crystal & space group & case & theory & remark & result \\
\hline
orthorhombic SrCdZn$_2$In & Imm2 & - & PBEsol & - & DOS near E$_F$ (about ±0.2 eV) 0.461 states/eV per atom; direction-averaged Drude plasma frequency 6.058 eV; ρ$_{0λ}$ averaged over transport directions 11.69 10⁻¹⁶ Ω m² \\
monoclinic K$_2$Cd$_2$OSe$_2$ & C2/m & - & r²SCAN & - & computed energy gap 1.8 eV \\
CdGaSbTe & R3m & - & HSE06 & - & computed direct gap E$_g$,dir 0.723 eV \\
Heusler MnCo$_2$Ge & - & under uniaxial strain of +1.6% in the [111] direction, other dimensions fixed & PBEsol+DMFT & - & maximum dynamically screened moment of a d shell in the paramagnetic state 3.434 μB; highest instantaneous on-site magnetic moment of the d electrons 3.609 μB \\
tetragonal YScTa & I4mm & - & SevenNet-l3i5 (machine-learned potential) & without LO-TO splitting & highest optical phonon frequency at Γ 219 cm-1 \\
orthorhombic Ba$_6$SiGeO$_2$ & Imm2 & at 2 GPa & LDA & without LO-TO splitting & highest optical phonon frequency at Γ 343 cm-1 \\
triclinic HfZr$_2$Se$_3$S$_3$ & P1 & - & HISS & - & computed direct gap E$_g$,dir 2.355 eV \\
tetragonal SnPbTi$_2$O$_6$ & P4mm & - & LDA & doubtful: it relaxed to a cell whose proportions differ from the given one's by over 8% & computed energy gap 0.8 eV \\